DFT results

When CrAgO4 (space group No. 14) is calculated with r2SCAN+rVV10 shifted to the HSE06 gap, the long-wavelength refractive index is 2.83, the high-frequency dielectric constant is 8.02, the long-wavelength Δn is 0.628, the double refraction for 589 nm light is 1.122, the direct-transition absorption onset at α = 1 × 10⁴ cm⁻¹ is 1.67 eV and the theoretical absorption onset relative to the band gap is 0.23 eV. When TiK2Si3O9 (space group No. 146) is calculated with r2SCAN shifted to the HSE06 gap, the long-wavelength refractive index is 1.65, the high-frequency dielectric constant is 2.71, the real part of the complex refractive index at 589 nm is 1.67, the long-wavelength Δn is 0.027, the double refraction for 589 nm light is 0.030 and the Vd is 39. When VTiMnSe2S2 (space group No. 8) is calculated with r2SCAN, the maximum sphere-projected spin moment is 4.15 Bohr magnetons. We ran r2SCAN on Al5AgLa2 (space group No. 63) and found that its atomic volume is 22.4 Å³/atom. When Ca2Sb2O5 (space group No. 62) is calculated with r2SCAN, the effective mass of holes in the c direction is 0.24 mₑ, the hole effective mass along [010] is 1.4 mₑ and the m*h,a is 25 mₑ. When CuNi5Te8 (space group F-43m) is calculated with r2SCAN, the ε″ (interband, 0.5 eV) is 111, the ε″ (interband, 0.75 eV) is 45, the ε″ (interband, 1 eV) is 23, the ε″ (interband, 1.25 eV) is 30, the ε″ (interband, 1.5 eV) is 19 and the ε″ (interband, 2 eV) is 15. When Ni9Fe2Nb (space group No. 123) is calculated with r2SCAN, the formation energy from the elements is -0.15 eV atom⁻¹. When VNp2Na3N6 (space group No. 12) is calculated with r2SCAN, the formation energy from the elements is -0.98 eV atom⁻¹. When InSr3Ba4 (space group No. 123) is calculated with r2SCAN, the principal component of the electric field gradient at the indium site is -6.78 ×10²¹ V/m², the EFG asymmetry parameter η at the In site is 0.00, the abs(CQ) for In is 127 MHz and the position of the highest-frequency peak in the indium NQR spectrum is 21.1 MHz. When C10H20I8S4 (space group No. 2) is calculated with r2SCAN+rVV10, the density of states effective mass for electrons is 9.4 mₑ, the effective DOS Nc (T = 300 K) is 7.2e+20 per cm³, the E_CB2 − E_CB1 is 0.00 eV, the hole effective mass mp* is 2.4 mₑ, the mh* (DOS) is 3.4 mₑ and the valence band effective density of states Nv at 300 K is 1.6e+20 per cm³. When CuNa3O2 (space group No. 72) is calculated with r2SCAN, the electron effective mass m* is 0.79 mₑ. When Sc3PdS (space group Cmcm) is calculated with r2SCAN, the ε″ (interband, 3 eV) is 8.3 and the ε″ (interband, 5 eV) is 7.5. When HfTa2Mo (space group P4/mmm) is calculated with r2SCAN, the mean Bader charge on hafnium atoms is 0.81 e, the mean Bader charge on tantalum atoms is -0.09 e and the mean Bader charge on molybdenum atoms is -0.64 e. We ran r2SCAN on RhCa4P (space group No. 123) and found that its Bader volume averaged over Ca sites is 16.5 Å³, its Bader volume averaged over Rh sites is 53.2 Å³ and its Bader volume averaged over P sites is 44.5 Å³. When ZnNbTi2 (space group No. 139) is calculated with r2SCAN, the d ln M/d ln V is 7.71 and the B is 125 GPa. When Cr5Rh6Zn (space group Immm) is calculated with r2SCAN, the Bader volume averaged over Cr sites is 10.3 Å³, the Bader volume averaged over Rh sites is 16.7 Å³ and the Bader volume averaged over Zn sites is 11.0 Å³.